1. methylated amorphous SiO2 (a model of SiOCH), with 2.8 Si-CH3 and 1.4 OH per nm², reaction [C4H12NSi]* + Ru(dmbd)(CO)3 → [C4H12NSi]Ru(dmbd)(CO)2* + CO (Ru(dmbd)(CO)3 = tricarbonyl(2,3-dimethylbutadiene)ruthenium) at a full inhibitor layer of bis(dimethylamino)dimethylsilane (bound by SiMe2(NMe2)2 + H* → SiC4H12N* + C2H7N; 0.7 per nm²), 1.45 nm² cell: HSE06-D3(BJ)//r²SCAN+rVV10 (remark: not checked against measurements; an unconfirmed saddle; one patch of a glass that a learned potential made; the slab may have a lower form) TS energy relative to separated reactants 1.26 eV, surface reaction barrier starting from the adsorbed state 1.93 eV